Computed values

Mg2TiPb (space group P4/mmm) was studied in SG4 (remark: without LO-TO splitting), where its highest-frequency Γ mode without LO–TO splitting equals 281 1/cm.
hexagonal GST-147 (space group P-3m1) (+1.5% shear, axes [0001] and [1-100]) was studied in DFT-HSE06, where its calculated smallest direct gap equals 0.553 eV.